DFT results

Y2ScGe2 [P4/mbm], (100) surface plane, 10.9 Å slab; PBEsol; surface energy: 1.62 J/m²
Sc2AsS [R-3m], (11-20) surface plane, 3.7 Å slab; PBEsol; work function: 3.46 eV